{"compound": "θ-TaN", "system": "(10-10) biaxial strain, ε_∥ = -3.6%, ε_⊥ = 0", "lab value": "unstrained TaN (ε, hexagonal, P-62m): band gap = 0 eV (a metal, no gap)", "method": "r²SCAN", "theoretical band gap E_g [eV]": 0.00}
{"compound": "MgZnHg4S6", "space_group": "Cm", "method": "r²SCAN", "cell volume per atom [Å^3/atom]": 24.3}
{"compound": "Ca2NiAu3Ga4", "space_group": "P-4m2", "system": "+3.6% biaxial strain in the (100) plane, other dimensions held", "method": "HISS", "remark": "doubtful", "total energy per atom referenced to zero strain [meV/atom]": 26.62}
{"compound": "hexagonal close-packed Al", "system": "+1.6% strain along the [0001] axis, no transverse cell relaxation", "lab value": "unstrained Al (Fm-3m): band gap = 0 eV (a metal, no gap)", "method": "PBEsol", "theoretical band gap E_g [eV]": 0.00}
{"compound": "InCrO2", "space_group": "C2/m", "method": "MACE-MPA-0 (machine-learned potential)", "cell volume per atom [Å^3/atom]": 13.5}
{"compound": "TaAgCu", "space_group": "P4/nmm", "system": "ε_[100] = -0.5%, uniaxial", "method": "PBEsol", "cell volume per atom [Å^3/atom]": 15.3}
{"compound": "CoGaGe", "space_group": "P4/nmm", "system": "biaxially strained by -2.4% in the (001) plane", "method": "rMS-RPBEl", "magnetic moment [μB/atom]": 0.15}
{"compound": "LaTi2FeN", "space_group": "P4/mmm", "system": "external pressure of 3 GPa", "method": "PBEsol", "cell volume per atom [Å^3/atom]": 15.9}
{"compound": "SrMg2Sb2O8", "space_group": "P-3", "method": "r²SCAN", "theoretical min. direct gap [eV]": 3.056}
{"compound": "Ti4IrNi3", "space_group": "R-3m", "method": "PBEsol", "bulk modulus B_0 [GPa]": 190}
{"compound": "TiLi", "space_group": "P4/nmm", "method": "PBEsol", "cell volume per atom [Å^3/atom]": 18.0}
{"compound": "AgSn2InTe4", "space_group": "Imma", "system": "Imma order with 62% unlike pairs", "method": "PBEsol", "near-Fermi-level density of states (DOS, window half-width ≈ 0.4 eV) [states/eV per atom]": 0.421, "energy per atom referenced to the P2/m atomic arrangement [meV/atom]": 28.52}
{"compound": "SrZrIrAl", "space_group": "F-43m", "method": "PBEsol", "remark": "doubtful", "relative permittivity ε_r (electronic contribution, averaged over directions)": 28.23, "directionally averaged long-wavelength refractive index": 5.313}
{"compound": "Co5Ga4Al", "space_group": "P4/mmm", "system": "ε_[110] = +1.5%, uniaxial", "method": "HSE06", "total energy per atom referenced to zero strain [meV/atom]": 2.287, "uniaxial tensile stress (negative in compression) [GPa]": 4.257}
{"compound": "Li2HgSiS2Se2", "space_group": "Fmm2", "method": "PET-MAD-S 1.6 (machine-learned potential)", "cell volume per atom [Å^3/atom]": 22.3}
{"compound": "chalcopyrite CdSnP2", "space_group": "I-42d", "system": "-1% biaxial strain in the (100) plane", "lab value": "unstrained CdSnP2 (I-42d): electron mass = 0.035 m_e (density-of-states)", "method": "PBEsol", "conduction-band effective mass [mₑ]": 0.04}
{"compound": "HfSeH2", "space_group": "R3m", "method": "LDA", "remark": "without LO-TO splitting", "ω_max(Γ) [cm-1]": 1428}
{"compound": "Ca3Y", "space_group": "P4/nmm", "method": "HSE06", "remark": "doubtful: it includes the strain energy of another functional's geometry", "formation energy per atom [eV per atom]": 0.03}
{"compound": "Mn2FePtNi8", "space_group": "Cm", "method": "PBEsol", "v_L (polycrystal) [km s⁻¹]": 5.922, "v_t (polycrystal) [km s⁻¹]": 3.255, "Debye temperature (elastic) [K]": 482.4}
{"compound": "In3Al2As2Sb3", "space_group": "R3m", "method": "vdW-DF-C09", "remark": "doubtful: it includes the strain energy of another functional's geometry", "formation energy per atom [eV per atom]": -0.11}
{"compound": "Nb2Pd3Ag", "space_group": "P4mm", "method": "r²SCAN", "theoretical band gap E_g [eV]": 0.00}
{"compound": "Nb5AlC2", "space_group": "P-6m2", "method": "PBEsol", "near-Fermi-level density of states (DOS, window half-width ≈ 0.2 eV) [states/eV per atom]": 0.592}
{"compound": "Lu3IrO", "space_group": "R-3c", "system": "on the lattice of Sc3IrO", "method": "r²SCAN", "mean nearest-neighbour distance [Å]": 2.290, "Lu-site bond length averaged over the 2 nearest neighbours [Å]": 2.214}
{"compound": "Mg3MnO4", "space_group": "Cmmm", "method": "HSE06", "formation energy per atom [eV per atom]": -2.55}